[r2SCAN] BeSe (P63/mmc): magnetization M = 0.00 μB/atom
[r²SCAN+rVV10] Fe₃Mn₄Sb₃ (R3m): maximum magnetic moment on an individual atom = 4.09 μB, saturation magnetisation μ_0M_s = 1.27 T, absolute DOS spin polarization at E_F = 11 %
[r2SCAN] KSbF₆ (Fm-3m): enthalpy of formation = -2.76 eV atom⁻¹
[r2SCAN] HfSb (P2₁3): magnetization M = 0.00 μB/atom
[r²SCAN+rVV10] Nb₃TiTe₆ (P6₃22), (0001)-oriented surface: electron work function = 3.34 eV
[r2SCAN] AlOsY (Imma), (101)-oriented surface: surface energy per unit area = 1.48 J/m²
[r2SCAN] Ge₂TaO₆ (C2): enthalpy of formation = -2.20 eV atom⁻¹
[r2SCAN] NaAlHfSe4 (C2/m): bulk elastic modulus = 35 GPa